DFT (LDA) gives PbCd3Se4 in I-42m a formation energy per atom of -0.44 eV per atom. PET-MAD-S 1.6 (machine-learned potential) predicts that ordered HgS$_{0.2}$Se$_{0.6}$Te$_{0.2}$ in #160 has a formation energy per atom of -0.23 eV per atom. r²SCAN+SOC gives Mo2Ru3Al in Cmmm a formation energy per atom of -0.17 eV per atom. PET-MAD-S 1.6+D3(BJ) (machine-learned potential) predicts that ordered MgSe$_{0.5}$Te$_{0.5}$ in #160 has a formation energy per atom of -1.24 eV per atom. DFT-PBEsol gives ZrTaGa in #129 a formation energy per atom of -0.42 eV per atom. DFT-r2SCAN gives ordered Cs$_{0.25}$Rb$_{0.5}$K$_{0.25}$I in #65 a formation energy per atom of -1.85 eV per atom. DFT (LDA) gives NbCu in #194 a formation energy per atom of 0.58 eV per atom. DFT-r2SCAN gives V$_2$Sn in #139 a formation energy per atom of -0.09 eV per atom. MS0 predicts that Cu$_2$CdPbS$_4$ in #121 (remark: doubtful: it includes the strain energy of another functional's geometry) has a formation energy per atom of -0.29 eV per atom. DFT-PBEsol gives ordered La$_3$As$_{0.5}$P$_{1.5}$ in #8 a formation energy per atom of -1.19 eV per atom. PET-OMat-S (machine-learned potential) predicts that Ni$_5$PdCu$_2$ in #139 has a formation energy per atom of 0.04 eV per atom. DFT-PBEsol predicts that ordered Ga$_{0.4}$Al$_{0.2}$In$_{0.4}$N in #160 has a formation energy per atom of -0.43 eV per atom. PET-OMAD-S (machine-learned potential) predicts that ordered LaAlTe$_{0.5}$Se$_{1.5}$ in #6 has a formation energy per atom of -1.27 eV per atom. SOGGA11 predicts that ordered NbW$_{0.5}$Mo$_{0.5}$C$_2$ in #8 has a formation energy per atom of -0.39 eV per atom. DFT-PBEsol predicts that Rh$_4$NiRuAl$_6$ in #139 has a formation energy per atom of -0.96 eV per atom. DFT-PBEsol gives CsLaSTe in #160 a formation energy per atom of -1.66 eV per atom.